Computed values

r²SCAN run on BaAlB₄O₈(OH)·H₂O (C2/c) finished: E_form = -2.47 eV atom⁻¹
r²SCAN run on Sc₆AsP₅ (C2/m) finished: E_form = -1.67 eV atom⁻¹